A vanadium-for-Sc substitution in SnTiSc2N (P4/mmm, #123) (1 out of 12) was studied in HSE12, where its DOS within ~0.4 eV of E_F equals 0.357 states/eV per atom, its spin polarization ratio near the Fermi energy equals -2.08 %, its total magnetization of the cell equals 8.682 Bohr magnetons and its maximum site-projected spin moment equals 2.203 Bohr magnetons.
Ru substituting for Co (next to 9 Co and 3 Ni) in Co2NiAl (R3m) (25% Ru) was studied in DFT-LDA, where its DOS within ~0.4 eV of E_F equals 1.163 states/eV per atom, its spin polarization ratio near the Fermi energy equals -15.08 %, its total magnetization of the cell equals 2.68 Bohr magnetons and its maximum site-projected spin moment equals 1.198 Bohr magnetons.